Calculated properties

* clean Cu(111) surface, reaction RuO4 → RuO3* + O* at a full inhibitor layer of butyl(dimethylamino)dimethylsilane (bound by SiMe2(nBu)(NMe2) → SiC8H20N* + ½ H2; 1.3 per nm²), less one molecule per cell,, in-plane cell area 1.48 nm², pressure of the gas 10 Pa: transition-state theory on optB88-vdW//r2SCAN+rVV10 (remark: not checked against measurements; the product can fall back, so it assumes a further step that takes 1 s; with estimated vibrations) log10 of the net rate per site in s⁻¹ at 150 °C, ignoring competing reactions -4.8, log10 of the net rate per site in s⁻¹ at 250 °C, ignoring competing reactions -3.7, log10 of the net rate per site in s⁻¹ at 350 °C, ignoring competing reactions -3.0